DFT results

## Pd4Sc3Ge4 [Immm]
r²SCAN results
R(450 nm): 49 %
R(550 nm): 51 %
R(633 nm): 51 %
R(650 nm): 51 %

## Ga8In3Zn3 [Immm]
r²SCAN results
R(450 nm): 87 %
R(550 nm): 87 %
R(633 nm): 86 %
R(650 nm): 86 %

## Ru6VNb5 [Immm]
r²SCAN results
R(450 nm): 61 %
R(550 nm): 62 %
R(633 nm): 61 %
R(650 nm): 61 %

## Zn2Ir2Sr [I4/mmm]
r²SCAN results
R(450 nm): 58 %
R(550 nm): 59 %
R(633 nm): 58 %
R(650 nm): 58 %

## Au8Cu4Sr [I4/mmm]
r²SCAN results
R(450 nm): 51 %
R(550 nm): 61 %
R(633 nm): 70 %
R(650 nm): 72 %

## Ag3Sr5 [I4/mcm]
r²SCAN results
R(450 nm): 57 %
R(550 nm): 68 %
R(633 nm): 70 %
R(650 nm): 70 %

## LaPd6Sn [P4/mmm]
r²SCAN results
R(450 nm): 54 %
R(550 nm): 53 %
R(633 nm): 58 %
R(650 nm): 59 %

## Ir6VNb [P-6m2]
r²SCAN results
R(450 nm): 64 %
R(550 nm): 62 %
R(633 nm): 62 %
R(650 nm): 62 %

## Zn2Ni7Sc3 [R-3m]
r²SCAN results
R(450 nm): 56 %
R(550 nm): 58 %
R(633 nm): 68 %
R(650 nm): 70 %

## GaCrTaC [P-3m1]
r²SCAN results
R(450 nm): 49 %
R(550 nm): 51 %
R(633 nm): 51 %
R(650 nm): 52 %

## In2PdSrSi [I4mm]
r²SCAN results
R(450 nm): 58 %
R(550 nm): 59 %
R(633 nm): 53 %
R(650 nm): 52 %

## Pt4Y3Ca [I4/mmm]
r²SCAN results
R(450 nm): 38 %
R(550 nm): 54 %
R(633 nm): 60 %
R(650 nm): 60 %

## ZnRh4Sr2Sb3 [P-4m2]
r²SCAN results
R(450 nm): 51 %
R(550 nm): 53 %
R(633 nm): 53 %
R(650 nm): 52 %

## AuPdMg [Cm]
r²SCAN results
R(450 nm): 52 %
R(550 nm): 59 %
R(633 nm): 62 %
R(650 nm): 63 %

## AuPdNiSc [I-4m2]
r²SCAN results
R(450 nm): 48 %
R(550 nm): 55 %
R(633 nm): 56 %
R(650 nm): 57 %

## CuNi3Y2Si4 [P-4m2]
r²SCAN results
R(450 nm): 42 %
R(550 nm): 43 %
R(633 nm): 48 %
R(650 nm): 50 %

## Co2MnGa [P4/mmm]
r²SCAN results
R(450 nm): 55 %
R(550 nm): 46 %
R(633 nm): 48 %
R(650 nm): 48 %

## La6Ge3TeS2 [C2/m]
r²SCAN+rVV10 results
R(450 nm): 34 %
R(550 nm): 30 %
R(633 nm): 32 %
R(650 nm): 33 %

## ZnPtIrMg [F-43m]
r²SCAN results
R(450 nm): 56 %
R(550 nm): 59 %
R(633 nm): 62 %
R(650 nm): 62 %

## TiNb [P4/nmm]
r²SCAN results
R(450 nm): 49 %
R(550 nm): 51 %
R(633 nm): 57 %
R(650 nm): 59 %

## Zn2Pd [Cmcm]
r²SCAN results
R(450 nm): 45 %
R(550 nm): 66 %
R(633 nm): 74 %
R(650 nm): 75 %

## La2MgRu [Cmcm]
r²SCAN+rVV10 results
R(450 nm): 51 %
R(550 nm): 56 %
R(633 nm): 55 %
R(650 nm): 54 %

## Mg2ScY [Fm-3m]
r²SCAN results
R(450 nm): 58 %
R(550 nm): 49 %
R(633 nm): 55 %
R(650 nm): 56 %

## Sr2Sb [I4/mmm]
r²SCAN+rVV10 results
R(450 nm): 42 %
R(550 nm): 31 %
R(633 nm): 26 %
R(650 nm): 26 %